Simulation summary

crystal, symmetry, functional, lowest zone-center optical phonon frequency (negative if imaginary) [1/cm]
C4F12O5Sb2, #15, PET-MAD-S 1.6+D3(BJ) (machine-learned potential), 36.20